Calculated properties

When BaAuSb (space group P6_3/mmc, No. 194) is calculated with r2SCAN+rVV10, the surface energy of the most stable facet and termination is 0.68 J m⁻². We ran r²SCAN on Zr3AuO (space group Cmcm, No. 63) and found that its surface energy of the most stable facet and termination is 1.57 J m⁻² and its work function Φ for the most stable facet and termination is 3.62 eV.